Computed values

mBEEF predicts that Fe3 Mn1 Ni1 Pd3 (No. 25) (+2.4% biaxial strain in the (001) plane) has a net spin moment of 1.88 μ_B/atom.
DFT (PBEsol) gives Co2 Ge1 Ru1 Si2 (No. 38) (+1% uniaxial strain along [001]) a net spin moment of 0.22 μ_B/atom.
r2SCAN meta-GGA predicts that Cu1 O8 S2 Zn1 (No. 12) (+2.25% biaxial strain in the (001) plane, other dimensions held) has a net spin moment of 0.08 μ_B/atom.
mTASK predicts that F6 Fe1 Ga1 Rb1 (No. 149) (+3.6% shear strain between [0001] and [1-100]) has a net spin moment of 0.44 μ_B/atom.
DFT (PBEsol) predicts that Sr2Co2In (Immm) (spins ferromagnetic) has a net spin moment of 0.30 μ_B/atom.
HSE06 hybrid DFT predicts that Cr2 Mg2 O7 (No. 12) (spins parallel) has a net spin moment of 0.18 μ_B/atom.
HSE06 hybrid DFT gives As2 Ce1 K3 S8 (No. 14) (on the lattice of K3CeP2S8) a net spin moment of 0.07 μ_B/atom.
DFT-LDA gives Ag1 Co1 Ti4 (No. 123) a net spin moment of 0.00 μ_B/atom.
optB86b-vdW+SOC gives Fe2 Se6 Sr1 (No. 162) a net spin moment of 0.19 μ_B/atom.
optPBE-vdW predicts that C6H16CoN10O8 (No. 2) (+3.6% biaxial strain in the (001) plane, other dimensions held) has a net spin moment of 0.07 μ_B/atom.
LDA (VWN) predicts that Co3GaGe2 (P6/mmm) has a net spin moment of 0.07 μ_B/atom.
r2SCAN+SOC gives Os4FeGa5 (P4/mmm) (+1.6% biaxial strain in the (110) plane) a net spin moment of 0.22 μ_B/atom.
rMS-RPBEl predicts that Co1 H1 O3 Sr2 (No. 71) has a net spin moment of 0.06 μ_B/atom.
DFT (PBEsol) predicts that SmMgPO (R-3m) has a net spin moment of 1.25 μ_B/atom.
HSE06 hybrid DFT predicts that Co2 O4 Pd1 Si1 (No. 42) (+3% biaxial strain in the (001) plane) has a net spin moment of 0.75 μ_B/atom.
TASK predicts that Mn1 O6 Sr1 Te1 (No. 149) has a net spin moment of 0.33 μ_B/atom.
r2SCAN meta-GGA gives Co1 Cu1 Ru1 (No. 25) a net spin moment of 0.71 μ_B/atom.
DFT (PBEsol) predicts that Al2 Fe1 Mg1 Rh4 (No. 123) has a net spin moment of 0.54 μ_B/atom.
DFT (PBEsol) gives Al4 Co5 Ge1 (No. 123) a net spin moment of 0.13 μ_B/atom.
DFT (PBEsol) predicts that Sr2UCu2S5 (C2/m) (+3% shear strain between [001] and [010]) has a net spin moment of 0.20 μ_B/atom.
HISS gives La2MnPd3P4 (P-4m2) (remark: not the ground state) a net spin moment of 0.45 μ_B/atom.
DFT-LDA gives Mn1 P1 S3 (No. 12) a net spin moment of 0.00 μ_B/atom.
vdW-DF-C09 gives paramontroseite VO2 a net spin moment of 0.33 μ_B/atom.
DFT (PBEsol) gives Al1 Fe3 Ga2 Gd3 (No. 38) (remark: doubtful) a net spin moment of 2.39 μ_B/atom.
DFT-LDA gives NiZrGeAs (P4/nmm) (at 2 GPa) a net spin moment of 0.00 μ_B/atom.
BEEF-vdW predicts that Mn6WFe (Amm2) (remark: doubtful) has a net spin moment of 0.83 μ_B/atom.
DFT (PBEsol) gives Ag1 Fe1 O4 (No. 82) (+0.8% biaxial strain in the (100) plane) a net spin moment of 0.17 μ_B/atom.
DFT (PBEsol) gives Mn5 Pt1 (No. 65) (+3.38% shear strain between [001] and [100]) a net spin moment of 0.00 μ_B/atom.
r2SCAN meta-GGA predicts that In1 Ni2 Np2 (No. 127) (+1.2% uniaxial strain along [110]) (remark: not the ground state) has a net spin moment of 1.49 μ_B/atom.
r2SCANh predicts that Li1 O6 Ru1 Y2 (No. 12) has a net spin moment of 0.30 μ_B/atom.
HSE06 hybrid DFT predicts that Cs3RbIr2Cl2Br10 (Pmm2) (at 2 GPa) (remark: doubtful: the run may have ended in a false, metastable or unconverged electronic or spin state) has a net spin moment of 0.00 μ_B/atom.
DFT (PBEsol) gives Mn3Co4 (I4/mmm) a net spin moment of 1.90 μ_B/atom.